Calculated properties

## AuMnS2 [P2/c, monoclinic]
DFT (PBEsol) results
average distance between Mn and its 6 nearest neighbours: 2.286 angstrom